{"compound": "freestanding (001)-oriented ZrO₂ thin film 6 cation layers thick, cut from the ferroelectric orthorhombic Pca2_1 phase", "system": "polar axis c, with 1 × (F⁻ added on the positive face and H⁺ added on the negative face) per 27 Å² cell", "method": "HSE06 on r²SCAN+rVV10 geometries", "remark": "not checked against measurements; sensitive to the arrangement of H; the k-mesh can miss a band edge", "ionization potential of the positively poled surface [eV]": 6.99, "ionization energy of the negative polar surface [eV]": 7.18, "depth of the conduction band minimum below the vacuum level of the positive polar face [eV]": 2.28, "χ (P⁻ surface) [eV]": 2.47, "theoretical E_g (counting any surface states) [eV]": 4.7}
{"compound": "unsupported 6-cation-layer HfO₂ (110) slab cleaved from the tetragonal P42/nmc phase", "system": "indexed on a 3.6 × 3.6 × 5.2 Å cell, bare, held to its symmetry", "method": "one-shot HSE06 on r²SCAN+rVV10 orbitals and geometries", "remark": "this method missed its lab check; keeps its phase only while its symmetry is held; the k-mesh can miss a band edge", "E_vac − E_VBM(bulk) averaged over both surfaces [eV]": 9.01}
{"compound": "a free-standing (010) film of 5 cation layers cut from antipolar orthorhombic (Pbca) Hf0.5Zr0.5O2", "system": "indexed on a 10.0 × 5.2 × 5.1 Å cell, Hf and Zr in alternate planes, bare", "method": "one-shot HSE06 on r²SCAN+rVV10 orbitals and geometries", "remark": "not checked against measurements; the k-mesh can miss a band edge", "ionization energy of the surface with the higher vacuum level [eV]": 9.08, "ionization energy of the surface with the lower vacuum level [eV]": 8.19, "electron affinity E_ea of the termination with the higher vacuum energy [eV]": 4.33, "electron affinity relative to the lower of the film's two vacuum levels [eV]": 3.45, "theoretical E_g (counting any surface states) [eV]": 4.8}
{"compound": "a free-standing (100) film of 6 cation layers cut from rutile (P42/mnm) TiO2", "system": "2×2 cell, with 3 × (O replaced by NH) on each face per 54 Å² cell", "method": "one-shot HSE06 on r²SCAN+rVV10 orbitals and geometries", "remark": "not checked against measurements; sensitive to the arrangement of H; the k-mesh can miss a band edge", "ionization energy of the surface with the higher vacuum level [eV]": 6.68, "ionization energy of the surface with the lower vacuum level [eV]": 6.65}